DFT results

| crystal | symmetry | system | theory | net spin moment of the cell [μB] | largest spin moment on one atom [μB] |
|---|---|---|---|---|---|
| Ba3Ti2SnO9 | Cmm2, orthorhombic | point defect V_Ti×, supercell size: 30 atoms | DFT (PBEsol) | 4 | 0.427 |